HfTaAg (P4/nmm) | PET-OMAD-S (machine-learned potential) | compression modulus 134 GPa
monoclinic Cu2Ga2Te3Se (C2, No. 5) | r²SCAN | compression modulus 58 GPa
orthorhombic ZrTa3Si2Ge2Te4 (Fmm2, No. 42) | rVV10 | compression modulus 53 GPa
tetragonal Sc4HfZrIn2 (I4/mmm, No. 139) | PBEsol | compression modulus 79 GPa
tetragonal Mg2Cd3Se5 (I-4m2, No. 119) | PBEsol | compression modulus 50 GPa
rhombohedral V2GaC (R3m, No. 160) | PBEsol | compression modulus 190 GPa
hexagonal ScInCO (P63mc, No. 186) | MACE-MPA-0 (machine-learned potential) | compression modulus 110 GPa
cubic LaAg4In (F-43m, No. 216) | HSE06 | compression modulus 77 GPa
MgIrNi2C (P4/mmm) | PET-OMat-S (machine-learned potential) | compression modulus 188 GPa
tetragonal Ta2NbVN4 (P4mm, No. 99) | MACE-MPA-0 (machine-learned potential) (remark: not the ground state) | compression modulus 306 GPa
monoclinic Ba2Cu2STeSe (Cm, No. 8) | PET-OMAD-S (machine-learned potential) | compression modulus 46 GPa
rhombohedral BaSrPdMg (R3m, No. 160) | PET-OMat-S (machine-learned potential) | compression modulus 24 GPa
tetragonal Pb2HgSnTe4 (P4mm, No. 99) | LDA | compression modulus 51 GPa
hexagonal Ni2GeSb (P-6m2, No. 187) | HSE06 | compression modulus 138 GPa
tetragonal Ti2Pd2Ni2InAl (P-4m2, No. 115) | PBEsol | compression modulus 168 GPa
Sc2Hf2BiSb (I4mm) | PET-OMat-S (machine-learned potential) | compression modulus 82 GPa
hexagonal MgYCu2 (P63/mmc, No. 194) | PET-OMat-S (machine-learned potential) | compression modulus 67 GPa
orthorhombic NbWMo2Se8 (Pmm2, No. 25) | rVV10 | compression modulus 50 GPa
trigonal Al2B2P3As (P3m1, No. 156) | BEEF-vdW | compression modulus 96 GPa
tetragonal Ba2CuAuO4 (P4/mmm, No. 123) | PBEsol | compression modulus 76 GPa
monoclinic TaRe3 (P2/m, No. 10) | PBEsol | compression modulus 338 GPa
hexagonal HfAgGa (P-6m2, No. 187) | PBEsol | compression modulus 131 GPa
tetragonal BiGaO2S (P4mm, No. 99) | PBEsol | compression modulus 106 GPa
rhombohedral Rb2AuI (R-3m, No. 166) | GAM | compression modulus 10 GPa
orthorhombic K2PdF3Cl (Amm2, No. 38) | PBEsol | compression modulus 21 GPa
orthorhombic HgCdSeTe (I212121, No. 24) | PET-OMAD-S (machine-learned potential) | compression modulus 45 GPa
orthorhombic Zr3Ru (Immm, No. 71) | PBEsol | compression modulus 125 GPa
CaAg2SiSeS3 (P1) | MACE-MPA-0 (machine-learned potential) (remark: doubtful: it relaxed to a cell whose proportions differ from the given one's by over 8%) | compression modulus 36 GPa
tetragonal Lu3BiO4Br4 (I4mm, No. 107) | rVV10 | compression modulus 42 GPa
trigonal Sn3Bi2Se6 (P-31m, No. 162) | PBEsol | compression modulus 41 GPa
tetragonal Ba2SeH2 (I4/mmm, No. 139) | HISS | compression modulus 38 GPa
monoclinic In2AlGaS4 (C2, No. 5) | PBEsol | compression modulus 9 GPa